{"compound": "zinc-blende beryllia", "method": "r2SCAN's bands and phonons, by Fröhlich's formula", "Fröhlich parameter max(αe, αh) with r²SCAN phonons": 2.6}
{"compound": "KBO2 (potassium metaborate)", "space_group": "R-3c", "method": "r2SCAN's bands and phonons, by Fröhlich's formula", "Fröhlich parameter max(αe, αh) with r²SCAN phonons": 7.3}
{"compound": "orthorhombic bismuth metasilicate", "space_group": "Cmc2_1", "method": "r2SCAN's bands and phonons, by Fröhlich's formula", "Fröhlich parameter max(αe, αh) with r²SCAN phonons": 4.4}
{"compound": "MgSnP2", "space_group": "I-42d", "method": "r2SCAN's bands and phonons, by Fröhlich's formula", "Fröhlich parameter max(αe, αh) with r²SCAN phonons": 0.4}
{"compound": "wurtz-kesterite Li2ZnSnS4", "method": "r2SCAN's bands and phonons, by Fröhlich's formula", "Fröhlich parameter max(αe, αh) with r²SCAN phonons": 1.5}